Simulation summary

r2SCAN meta-GGA run on La₁₄InAl (P4/mmm, #123), neutral O interstitial defect, 32 atoms per supercell finished: density of states N(E) averaged over approximately E_F ± 0.4 eV = 1.267 states/eV per atom
r2SCAN meta-GGA run on Ca2TiPd3Sb4 (C222), Sn substituting for Sb (site 1 of 3), 1 in 12 (remark: doubtful: it includes the strain energy of another functional's geometry) finished: substitutional energy = -0.13 eV
HISS run on Mn2Cr3AlSe8 (R-3m) finished: theoretical max. energy gap near E_F = 1.451 eV, theoretical energy of the lowest unoccupied state relative to the highest occupied state = 1.451 eV, largest local spin magnetic moment μ_spin = 4.532 μ_B
PET-OMAD-S (machine-learned potential) run on VMo (Fd3̄m, #227) finished: bulk elastic modulus = 215 GPa
PET-OMat-S (machine-learned potential) run on CoCuInBi (Pmn21) finished: mean atomic volume = 18.3 Å³/atom
PET-OMAD-S (machine-learned potential) run on Nb₁₄MoRh (P4/mmm, #123), neutral Nb vacancy (site 1 of 5), 32-atom cell, chemical potentials of the pure elements finished: energy of formation = 2.54 eV
r2SCAN meta-GGA run on SrPt₄As₆ (C2/c, #15), S dopant on an As site (site 1 of 3), on 1 of 24 sublattice sites finished: a = 8.653 Å, b-axis lattice constant = 8.361 Å, lattice parameter c = 12.02 Å, average bond length at the dopant site (4 nearest neighbors) = 2.483 Å, ΔV_atom/V_atom = -0.148 %
GGA-PBEsol run on Sc5Ge3 (P63/mcm), Au substituting for Sc (8-fold site), 1 in 20 finished: substitutional energy = 1.36 eV
r²SCAN+D3(BJ) run on HfTi₄Mo₃Si₈ (Pmm2, #25), As dopant on a Si site (site 2 of 4), on 1 of 16 sublattice sites (remark: doubtful: it includes the strain energy of another functional's geometry) finished: substitutional energy = -0.02 eV
GGA-PBEsol run on Co₈Fe₄SiGe₃ (Pm3̄m, #221) finished: calculated density = 8.796 g/cc, average nearest-neighbor distance = 2.418 Å, a = 5.621 Å, average bond length from Si to its 8 closest atoms = 2.402 Å, average bond length from Ge to its 8 closest atoms = 2.445 Å
SevenNet-l3i5 (machine-learned potential) run on Ga6As5Sb (Pm), Al substituting for Ga (site 2 of 6), 1 in 24 finished: substitutional energy = -0.32 eV
SevenNet-l3i5 (machine-learned potential) run on Ni₂AuZn (I4̄m2, #119) finished: lowest optical-branch frequency at the BZ center (negative for an imaginary mode) = 94.38 cm^-1
PET-OMAD-S (machine-learned potential) run on Co₇Al₁₁Ge (P1, #1), middle dopant–dopant configuration finished: pair binding energy (negative = bound) = 0.213 eV
GGA-PBEsol run on calcium hexafluoroplumbate (CaPbF₆) (Fm3̄m, #225), vanadium dopant on a Pb site, on 1 of 4 sublattice sites (remark: doubtful: the moment doesn't fit the electron count, so bands are partly filled on this k-mesh) finished: theoretical max. energy gap near E_F = 3.320 eV, theoretical energy of the lowest unoccupied state relative to the highest occupied state = 0.000 eV
MS-B86bl run on scandium niobate (ScNbO₄) (C2/m, #12), (110) facet, 11.1 Å thick film finished: electron affinity χ = 3.01 eV
HSE06 hybrid DFT run on ScPt2Zn (P4/mmm), (110) surface, 7.0 Å film finished: vacuum work function = 4.33 eV